## diffusion of the pair of substitutional S and a vacancy on Ni sites along the Σ7 (321)[-111] symmetric tilt grain boundary in CsCl-type NiAl
PBEsol results
remark: not checked against measurements
segregation energy relative to the same defect in bulk NiAl (negative = favourable): -1.47 eV

## HfO2, Hf knock-on, baddeleyite-type P2_1/c (a < b < c, β = 99°), 7-fold coordinated by O, 192 atoms, T = 0 K, PKA direction [-0.6 -0.44 1], 25° from the direction toward a bonded neighbour, passing 0.9 Å from the O atom 2.0 Å ahead
r2SCAN molecular dynamics results
remark: may be off, as a trajectory didn't conserve energy well
maximum kinetic energy of any atom other than the PKA at a recoil energy of 17.2 eV: 2.9 eV

## MgF2(110) facet, ligand transfer F* + SiCl4 → Cl* + SiFCl3, which hands Cl to a top Mg atom (originally bonded to 5 F), 1.58 nm² supercell
rev-vdW-DF2//r2SCAN+rVV10 results
remark: r2SCAN+rVV10 missed its lab check on barriers; a more strongly bound state lies off this path
effective barrier including desorption, defined as the largest rise from any state to a later state: 0.68 eV

## Co monomer on Al(111) with a quarter of the first-layer atoms replaced by Mo
PBEsol results
remark: the adatom is metastable, as it's lower once it enters or rearranges the surface; the adatom is partly embedded, or the surface buckles under it; functionals disagree on its spin; the added element's arrangement is assumed
d_min(adatom–Mo) at the lowest-energy adsorption site: 2.24 Å
had at the global-minimum site (zero at the clean surface's outermost atom): 0.54 Å
Bader charge in the most favourable adsorption site: -1.77 e
magnitude of the adatom's Hirshfeld magnetic moment (spin only) at the lowest-energy site: 0.00 Bohr magnetons

## pre-reaction complex of the gas-phase protolysis Ru(OH)Cl3 + H2O → Ru(OH)2Cl2 + HCl, singlet spin state
ωB97M-V//ωB97X-D3(BJ) results
remark: not checked against measurements
relative enthalpy ΔH at 298 K (isolated reactants taken as zero): -89.0 kJ/mol

## clean Re(0001), ordered monolayer of the thiol C10H5F17S (R-SH → RS* + ½ H2, R = 1H,1H,2H,2H-perfluorodecyl), coverage 3.05 molecules nm⁻², 1 per surface cell
BEEF-vdW on rev-vdW-DF2 geometries results
remark: this kind of calculation missed its lab check; such changes were mostly too negative
work function difference (coated minus uncoated): -0.12 eV

## magnesium-doped InAlP2 (P-4m2) containing 3.4×10²⁰ cm⁻³ of substitutional Mg_Al (3.12% of that sublattice), ordered alloy, periodic dopants in charge state q = 0, undoped lattice parameters from r2SCAN, w/o SOC
r²SCAN results
remark: the same calculation in HSE06 missed its lab check
calculated ΔEg on doping (host-like band edges): -0.011 eV

## rutile TiO2, (Al_Ti–F_O) defect complex, charge +1, spin 1/2, about C1 symmetry, nucleus: F with 1 Al at 1.92 Å and 2 Ti at 2.16 to 2.21 Å, part of the defect, 2.78 Å from the atom with the most spin
PBEsol on HSE06 geometries results
site spin magnetisation (Voronoi-cell integration): 0.000 electrons

## amorphous In-Zn oxide (In:Zn = 2:1), In atom (neighbours O at 2.09, 2.12, 2.15, 2.21 and 2.28 Å; nearest metal Zn at 3.25 Å; 2.61 Å from the defect) at interstitial H (charge +1; as a hydroxyl; nearest metals In at 2.6 Å, In at 2.6 Å, In at 2.6 Å, In at 2.7 Å and Zn at 2.8 Å)
HSE06 ΔSCF on r2SCAN geometries results
remark: not checked against measurements; a learned potential made the glass; includes a lasting rearrangement of the glass; without the cell's charged background, about 0.2 eV higher per unit of positive charge
ΔBE(In 3d) relative to the In mean in the defect-free film: 0.63 eV

## a Si vacancy near the interface of nitrided SiO2 on Si(110), 2.7 Å into the Si from interface 1, at a site bonded to 4 Si
HSE06 results
remark: one site in one model
net spin moment of the cell at charge -1: 1 Bohr magnetons
closest Si–Si distance across the vacancy at charge -1: 2.60 Å
largest Hirshfeld atomic magnetic moment, on Si, in charge state -1: 0.22 Bohr magnetons

## gaseous NbCl3(NEtMe), name: trichloro(ethylmethylamido)niobium
ωB97M-V//ωB97X-D3(BJ) results
remark: not checked against measurements
AIE: 7.05 eV

## Al3Ti (space group I4/mmm, No. 139), S_i center, H2S and H2 partial pressures of 1 bar each, compound formation neglected
PBEsol on rescaled r2SCAN geometries results
remark: not checked against measurements
log₁₀ solubility of S (S/host atomic ratio) at 100 °C: -27.1
log₁₀ solubility of S (S/host atomic ratio) at 400 °C: -16.4
log₁₀ solubility of S (S/host atomic ratio) at 800 °C: -11.3

## GaN, (Li_Ga–Sn_Ga) defect complex, charge 0, spin 1/2, about C1 symmetry, nucleus: Li with 4 N at 1.94 to 2.34 Å, part of the defect, 2.34 Å from the atom with the most spin
HSE06 results
smallest-magnitude principal component of the ⁷Li HFC tensor: 1.41 MHz
A(⁷Li) principal value (middle in magnitude): -7.56 MHz
largest-magnitude principal component of the ⁷Li HFC tensor: -7.65 MHz

## gas-phase dissociative ionization e⁻ + Co(CO)(NO)(thf) → Co(CO)(thf)⁺ + NO + 2 e⁻, thf: tetrahydrofuran
ωB97M-V//ωB97X-D3(BJ) results
remark: not checked against measurements; the double hybrid and the other functionals disagree; spin-contaminated
thermodynamic energy threshold E_thr at 0 K: 7.14 eV

## clean Rh(111), band of the symmetric C-H stretch of CH3 bonded to Al (one mode per cell) at the reacting site before the step Cl* + AlMe2* → AlMe2Cl (earlier: AlMe2Cl monomer dissociates at its bond to Cl), 1.0 nm² surface cell
r2SCAN+rVV10 results
remark: not checked against measurements
infrared band strength per cell for out-of-plane polarisation: 3.8 km/mol

## amorphous Ga2O3, H atom (neighbours Ga at 1.54 Å (which has 3 O); nearest O at 2.32 and 2.71 Å) at interstitial H (charge -1; as H on metal; nearest metals Ga at 1.5 Å, Ga at 2.6 Å, Ga at 3.4 Å, Ga at 3.4 Å and Ga at 3.5 Å)
LAK on r2SCAN geometries results
remark: such values missed their lab check, which had only other elements; a learned potential made the glass; usually not the lowest form at this charge
C_Q(²H): 0.080 MHz
EFG asymmetry parameter η: 0.06

## reaction Al(Me-amd)(C2H5)2* → Al(C2H5)2* + Me-amd* on Al/Cu-terminated η2-CuAl(001) (axes b < c < a), Me-amd: N,N'-dimethylacetamidinate
rev-vdW-DF2 results
remark: this method missed its lab check
activation barrier relative to the adsorbed reactant: 0.29 eV
transition-state energy referenced to the vapour-phase reactant: -1.60 eV

## amorphous indium gallium zinc oxide with an atomic ratio of In:Ga:Zn = 2:1:3, O atom (neighbours Ga at 2.01 Å (which has 4 O), Ga at 2.01 Å (4 O), Zn at 2.06 Å (4 O), Zn at 2.14 Å (4 O); 2.21 Å from the defect) at an O vacancy (charge +2; the missing O was bonded to 1 In, 1 Ga and 2 Zn; nearest metals Zn at 2.1 Å, Zn at 2.2 Å, In at 2.4 Å, Ga at 2.5 Å and In at 3.0 Å), broadening = 1 eV, energy calibrated to expt. ZnO peak
r2SCAN with a full core hole results
remark: such values missed their lab check; a learned potential made the glass
oxygen K-edge XAS onset (0.25 Mb cross-section threshold): 532.76 eV
O K-edge XAS intensity-weighted average energy (IWAE, 528–548 eV): 538.02 eV
oxygen K-shell absorption peak energy Ep (only peak): 535.1 eV

## hexagonal 2H-MoTe2 (P63/mmc) with Mo sites 3.12% occupied by V (4.1×10²⁰ dopants/cm³), bulk layered compound, periodic impurities in the neutral charge state, lattice vectors from r2SCAN+rVV10 before doping, SOC off
TASK on r2SCAN+rVV10 geometries results
remark: not checked against measurements
height of the K conduction valley above the conduction band minimum, undoped host: 0.027 eV
doped-minus-undoped energy of the conduction valley at K relative to the conduction band edge: -0.002 eV
valence-band maximum minus the K valence-valley energy, undoped host: 0.038 eV
doped-minus-undoped depth of the valence valley at K below the valence band edge: -0.021 eV

## silicon-rich hydrogenated amorphous silicon nitride (SiN:H) with 13% H (modelled as Si52N56H16), reaction Si-H + HCl → Si-Cl + H2 of one molecule with one Si-H bond, lowest found in a search over such bonds
r2SCAN on r2SCAN+rVV10 geometries results
remark: barely checked against measurements; the glass is a bond-switching model; probably about 0.2 eV too low, to judge by coupled cluster on molecules; the molecule may have easier ways to react
barrier height ΔE‡ relative to the infinitely separated molecule and glass: 0.49 eV

## α-cristobalite SiO2(101) with 4.9 single Si-OH groups per nm², reaction O-SiH2(NEt2)* + OH → O-SiH(NEt2)(OH)* + H (ligand's substitution by a radical; following O-H* + SiH2(NEt2)2 → O-SiH2(NEt2)* + HNEt2; the grafted Si is bonded to one O of the surface), 1.63 nm² supercell
HSE06-D3(BJ)//r2SCAN+rVV10 results
remark: not checked against measurements
E(separated products) − E(separated reactants): -1.83 eV
energy of the adsorbed products relative to the separated reactants, before desorption: -1.55 eV

## amorphous In-Ga-O with In:Ga = 1:2, Ga atom (bonded to 4 O; 3.25 Å from the defect) at interstitial H (charge -1; as H on metal; nearest metals In at 1.8 Å, Ga at 1.9 Å, Ga at 2.6 Å, In at 2.7 Å and Ga at 3.2 Å)
r²SCAN results
remark: not checked against measurements; a learned potential made the glass; usually not the lowest form at this charge; without the cell's charged background, about 0.2 eV higher per unit of positive charge; with the core hole its sign may differ
initial-state Ga 1s core-level shift (CLS) from the mean Ga binding energy in the defect-free film: -0.07 eV
initial-state Ga 1s core-level shift (CLS) from the same atom's binding energy in the pristine structure: -0.24 eV

## otherwise bare GaSb(110), reaction PH3(g) + Cl* → PH2* + HCl(g) (exchange with a surface group; the molecule's H atom bonds to the surface group's Cl atom, and the rest of the molecule stays on the surface) at a surface Ga atom, H adsorbed on a neighbouring Sb atom, 1.58 nm² slab cell
RPBE//r2SCAN+rVV10 results
remark: not checked against measurements
energy of adsorption before reaction, with negative values for bound states: -0.31 eV
E(separated products) − E(separated reactants): 0.75 eV
energy of the adsorbed products relative to the separated reactants, before desorption: 0.72 eV
product desorption energy: 0.03 eV

## Si-doped m-Hf0.25Zr0.75O2 (P21/c), 6.25 cat% Si, no applied stress, one SQS realization with cell contents Zr23Hf7Si2O64
r2SCAN+rVV10 results
mean Z* of Si: 3.88 e
mean Z* of Zr: 5.24 e
mean Z* of Hf: 5.23 e
mean Z* of O: -2.58 e

## gaseous methanesulfonic acid (MeSO3H), O atom (bonded to H and S), in the isolated-molecule limit
all-electron r2SCAN ΔSCF on r2SCAN+rVV10 geometries results
EB(O 1s) − EB(O 1s of O bonded to 2 H in gas-phase H2O): 0.38 eV

## gas-phase protolysis Ti(N(CH3)2)2Cl2 + HI → Ti(N(CH3)2)2ClI + HCl
r2SCAN-D4//ωB97X-D3(BJ) results
remark: the same calculation in ωB97M-V missed its lab check on transition metals' reaction enthalpies
H(products) − H(reactants) at 298 K: 9.6 kJ/mol

## CaF2 (space group Fm-3m), cleavage on the (100) plane, fluorite-type structure, a cut that shares one atomic plane's atoms between the two sides, with F outermost on both sides
r²SCAN results
remark: this cut was chosen for its relaxed work, and a flat one may break fewer bonds
traction at a rigid opening displacement of 0.15 Å: 9.58 GPa
traction at a rigid opening displacement of 0.3 Å: 15.5 GPa
traction at a rigid opening displacement of 0.45 Å: 18.3 GPa
traction at a rigid opening displacement of 0.6 Å: 19.0 GPa
traction at a rigid opening displacement of 0.8 Å: 17.8 GPa
traction at a rigid opening displacement of 1.05 Å: 14.6 GPa

## Re_2 cluster on the clean wurtzite ZnO(10-10) surface, unreacted with the surface
r2SCAN+rVV10 results
remark: this method missed its lab check; rests on an intact structure that is metastable against reacting with the surface
flat-lying to heaped or upright conversion energy: 0.84 eV

## anatase TiO2 with 3 B_Ti + 1 B_i per 12 f.u., energetically preferred among sampled configurations, mechanically free, P1 structure
r2SCAN+rVV10 results
remark: not checked against measurements
effective coordination number (ECN) of boron: 3.2
Δr_max(O) from the ideal site: 1.13 Å

## TiSi2 (space group Cmcm), dissolved Li, rich limits set by the pure elements or spontaneous vacancies, ignoring other compounds
RPBE on r2SCAN geometries results
remark: not checked against measurements
equilibrium Ea for interstitial diffusion from the ground-state site, Ti-rich: 4.59 eV
equilibrium Ea for interstitial diffusion from the ground-state site, Si-rich: 3.90 eV

## bare Cu(110), ordered monolayer of the carboxylic acid C5H10O2 (R-COOH → RCOO* + ½ H2, R = butyl), 5.58 molecules per nm², 1 per cell
rev-vdW-DF2 results
remark: this kind of calculation missed its lab check; such tilts were far too large
polar angle of the tail axis measured from the substrate normal: 34 °

## 4H-SiC, Au_i center, 4H polytype, charge +2, spin 1/2, about Cs symmetry, nucleus: C with 3 Si at 1.82 to 1.83 Å and 1 Au at 2.04 Å, 3.63 Å from the atom with the most spin
DD-PBE0 on HSE06 geometries results
isotropic ¹³C hyperfine coupling constant: 2.76 MHz
dipolar ¹³C hyperfine coupling constant T (A∥ = a_iso + 2T): 9.00 MHz
site spin magnetisation (Voronoi-cell integration): 0.089 electrons